Calculated properties

1. pristine (001) facet of C54-type TiSi₂, surface Ti atom (bonded to 8 Si, and to I and Hf of the adsorbate; level with the adsorbate-free surface's top heavy atom; one of 2 alike) beside intact adsorbed HfI4, coverage 0.64 per nm²: r2SCAN on r2SCAN+rVV10 geometries (remark: the thin slab distorts; the surface is metastable, as it has a lower form) ground-state q_Bader(Ti) 1.28 e, Bader atomic charge q(Ti) in the core-hole final state, hole charge counted 0.86 e
2. O-enriched TiN(001)/monoclinic HfO₂(010)/TiN(001) heterostructure (O excess of 3.7 nm⁻²), Ti atom (bonded to 1 O at 1.92 Å, 4 N at 1.94 to 2.13 Å and 1 F at 2.33 Å; bonded to the added F; in the electrode's outer plane) at F on N's site (in the electrode's outer plane) in a stack: r2SCAN (remark: one small model of the interface) q_Bader(Ti) in the ground state 2.00 e